Calculated properties

Task: estimate the LAK on r2SCAN geometries result for an O atom (bonded to 3 Ga; 2.06 Å from the defect) at an O vacancy (charge +2; the missing O was bonded to 3 Ga; nearest metals Ga at 1.8 Å, Ga at 1.9 Å, Ga at 2.6 Å, Ga at 3.2 Å and Ga at 3.3 Å) in a-Ga-Zn-O (cation ratio Ga:Zn = 5:1) (remark: such values missed their lab check; a learned potential made the glass; includes a lasting rearrangement of the glass).
Answer: C_Q(¹⁷O) 5.82 MHz

Q: What does HSE06 on r2SCAN geometries give for an O atom (of a hydroxyl; neighbours Ga at 1.89 Å (which has 4 O), Ga at 1.91 Å (5 O); H at 0.972 Å; 0.97 Å from the defect) at interstitial H (charge -1; as a hydroxyl; nearest metals Ga at 2.5 Å, Ga at 2.6 Å, Ga at 2.8 Å, Ga at 3.0 Å and Ga at 3.2 Å) in a-In-Ga-O (cation ratio In:Ga = 1:5) (remark: such values missed their lab check; a learned potential made the glass; metals trap two of the electrons, and in HSE06 such forms are almost never as stable as charge +1; includes a lasting rearrangement of the glass)?
A: The C_Q(¹⁷O) is 7.15 MHz and the quadrupolar asymmetry parameter η_Q is 0.79.

Q: What does LAK on r2SCAN geometries give for an O atom (bonded to 4 In at 2.13 to 2.23 Å) (the lower in coupling of 2 such) in a-In-Zn-O (cation ratio In:Zn = 5:1) (undefected host, quenched structure no. 3) (remark: such values missed their lab check; a learned potential made the glass; the sign means little, as η is near 1)?
A: The C_Q(¹⁷O) is 1.70 MHz.

Q: What does LAK on r2SCAN geometries give for an O atom (bonded to 2 Ga and 2 Zn; 3.98 Å from the defect) at an O vacancy holding one H (charge -1; as H on metal; the missing O was bonded to 1 In, 1 Ga and 1 Zn; nearest metals Ga at 1.8 Å, Zn at 2.1 Å, In at 2.6 Å, Zn at 3.0 Å and Ga at 3.2 Å) in amorphous In-Ga-Zn-O (In:Ga:Zn = 1:2:1) (remark: such values missed their lab check; a learned potential made the glass; it may ionize in a larger cell; metals trap two of the electrons, and in HSE06 such forms are almost never as stable as charge +1)?
A: The C_Q(¹⁷O) is -1.70 MHz.

Task: estimate the r2SCAN with semicore states result for an O atom (bonded to 2 In and 1 Ga at 1.83 to 2.10 Å) in a-In-Ga-O (cation ratio In:Ga = 3:1) (undefected host, quenched structure no. 7) (remark: such values missed their lab check; a learned potential made the glass).
Answer: C_Q(¹⁷O) 5.04 MHz

Q: What does r2SCAN with semicore states give for an O atom (bonded to 3 In at 2.07 to 2.10 Å) in amorphous In-Ga-Zn-O (In:Ga:Zn = 10:1:1) (undefected host, quenched structure no. 5) (remark: such values missed their lab check; a learned potential made the glass)?
A: The C_Q(¹⁷O) is 5.54 MHz.

Q: What does HSE06 on r2SCAN geometries give for an O atom (bonded to 1 In and 2 Ga; 2.55 Å from the defect) at an O vacancy with one H 2.3 Å away (charge -1; as H on metal; the missing O was bonded to 1 In and 3 Ga; the metals nearest to the vacant site are Ga at 1.6 Å, Ga at 1.7 Å, Ga at 2.3 Å, In at 2.7 Å and Ga at 3.3 Å) in a-In-Ga-O (cation ratio In:Ga = 1:2) (remark: such values missed their lab check; a learned potential made the glass; metals trap two of the electrons, and in HSE06 such forms are almost never as stable as charge +1)?
A: The C_Q(¹⁷O) is 5.63 MHz.

Task: estimate the r²SCAN result for an O atom (bonded to 1 Ga and 2 Zn; 2.64 Å from the defect) at an O vacancy with one H 2.2 Å away (charge -1; as H on metal; the missing O was bonded to 3 Ga; the metals nearest to the vacant site are Ga at 1.6 Å, Ga at 1.6 Å, Ga at 2.5 Å, Ga at 3.2 Å and Ga at 3.3 Å) in amorphous In-Ga-Zn-O (In:Ga:Zn = 1:3:2) (remark: such values missed their lab check; a learned potential made the glass; metals trap two of the electrons, and in HSE06 such forms are almost never as stable as charge +1).
Answer: C_Q(¹⁷O) 4.99 MHz and quadrupolar asymmetry parameter η_Q 0.64